Simulation summary

[r2SCAN] Zn3Ag2Rh (Cmmm): unscreened plasma energy of free electrons = 6.08 eV, least unscreened plasma energy over polarisations = 5.39 eV, lowest plasmon = 11.17 eV, plasmonic quality −ε1/ε2 at 633 nm = 0.84, sunlight absorbed by an opaque piece = 32 %, daylight through a 10 nm film = 39 %
[r2SCAN] PdNiSr2N (P4/mmm): mean Bader basin volume (Sr) = 18.4 Å³, mean Bader basin volume (Ni) = 18.2 Å³, mean Bader basin volume (Pd) = 32.3 Å³, mean Bader basin volume (N) = 14.0 Å³
[r2SCAN shifted to the HSE06 gap] RbNbO5AsCl (P4/nmm): refractive index at 589 nm (across c) = 1.72, refractive index at 589 nm (along c) = 1.83
[r2SCAN+rVV10] Zn2TeSe (P-4m2): electrons per atom (filled shells, Zn 3d) = 10, band centre from the valence band top (filled shells, Zn 3d) = -6.81 eV, electrons per atom (filled shells, Te 5s) = 1.9, band centre from the valence band top (filled shells, Te 5s) = -11.12 eV, electrons per atom (filled shells, Te 5p) = 5.1, band centre from the valence band top (filled shells, Te 5p) = -2.35 eV
[r2SCAN+rVV10 shifted to the HSE06 gap] BeLiCsCl4 (P21/m): onset of direct absorption at 1 per μm = 7.49 eV, calculated onset above band gap = 0.66 eV, onset of direct absorption at 10 per μm = 7.97 eV, direct absorption at 589 nm = 0.00 per μm, efficiency of an ideal solar cell 0.5 μm thick by direct absorption = 0.0 %
[r2SCAN] RhNiMnGe (I-4m2): volume = 12.9 Å³ per atom
[r2SCAN+rVV10] ZrK2S3 (Cmcm): energy above hull = 24 meV/atom, cohesive energy = 4.56 eV/atom, density = 2.59 g/cm³
[r2SCAN] SnZrSr2O6 (Fm-3m): bulk over shear modulus = 1.72, longitudinal sound speed = 7.17 km/s, transverse sound speed = 4.10 km/s, mean sound speed = 4.56 km/s, Debye temperature = 566 K, minimum lattice thermal conductivity = 1.5 W/(m K)
[r2SCAN] ZnNi6Ta (P-6m2): bulk modulus = 219 GPa
[HSE06] RhZrAs (F-43m): calculated least direct gap = 1.98 eV, calculated band gap with spin-orbit coupling = 1.66 eV
[r2SCAN] Pd8As2Se (C2/m): mean Bader charge (Pd) = -0.03 e, mean Bader charge (As) = 0.20 e, mean Bader charge (Se) = -0.19 e
[r2SCAN+rVV10] BiHgNa (F-43m): nearest neighbours (Hg–Bi) = 3.06 Å, nearest neighbours (Na–Bi) = 3.06 Å
[r2SCAN] Pd5AuZn4 (P4/mmm): resistivity times mean free path along worst axis = 13.1 ×10⁻¹⁶ Ω m²
[r2SCAN] WMn3Ni12 (P4/mmm): net magnetic moment = 0.00 μB per atom
[r2SCAN+rVV10 shifted to the HSE06 gap] CdAt (P-3m1): calculated onset above band gap = 0.10 eV, onset of direct absorption at 10 per μm = 2.85 eV, direct absorption at 589 nm = 2.3 per μm, efficiency of an ideal solar cell 0.5 μm thick by direct absorption = 26.5 %
[r2SCAN] Cu5Sb (Cmmm): electrons per atom (filled shells, Cu 3d) = 9.8, band centre from the Fermi level (filled shells, Cu 3d) = -3.19 eV, electrons per atom (filled shells, Sb 5s) = 1.7, band centre from the Fermi level (filled shells, Sb 5s) = -10.11 eV, electrons per atom (filled shells, Sb 5p) = 4.0, band centre from the Fermi level (filled shells, Sb 5p) = -4.56 eV
[r2SCAN] ZnRu2Ta (P4/mmm): states at the Fermi level = 0.58 per eV per atom
[r2SCAN shifted to the HSE06 gap] LiTlN2O6 (C2/c): refractive index at long wavelengths = 1.78, electronic permittivity = 3.17, refractive index at 589 nm = 1.82, birefringence at long wavelengths = 0.287, birefringence at 589 nm = 0.312, Abbe number = 27
[r2SCAN] BeTh2SiC (P21/m): unscreened plasma energy of free electrons = 2.37 eV, least unscreened plasma energy over polarisations = 2.30 eV, lowest plasmon = 15.08 eV, sunlight absorbed by an opaque piece = 50 %, daylight through a 10 nm film = 32 %, width of hyperbolic range = 0.00 eV
[r2SCAN] Pt4IrRh5 (P4/mmm): net magnetic moment = 0.15 μB per atom
[r2SCAN] Sr2MnPt3Sb4 (P-4m2): quadrupole coupling size (Mn) = 3.87 MHz, highest NQR line (Mn) = 1.16 MHz
[r2SCAN] RuLa2Ba4SbO12 (C2/m): sizes of spin moments (with spin-orbit coupling, Ru) = 1.61 μB
[r2SCAN] Be8BaAs6 (R-3): electron mass (in the ab plane) = 0.79 m_e, electron mass (along c) = 0.40 m_e
[r2SCAN] In4Sr (Cmcm): width of hyperbolic range = 0.00 eV, mean interband ε2 from 800 to 2500 nm = 59